First-principles data

Compound & Symmetry & Case & Theory & Remark & Formation energy with Fermi level at valence band top (charge +1) [eV] \\
\hline
zinc-blende AlP & F-43m & Sr on Al's site, with the pure elements as reservoirs & DFT-HSE06 & not converged with the cell's size; not checked against measurements & 1.85 \\